DFT results

crystal; symmetry; method; mean atomic volume [A^3/atom]
CsBaZr2O6; Fm-3m; DFT (r2SCAN); 15.3
Ba2SnP2Te; Pnma; r2SCAN+rVV10; 33.3
OsGe20Te2; P-3m1; r2SCAN+rVV10; 23.1
Ca4H5(NH)(NH2); Cm; DFT (r2SCAN); 11.9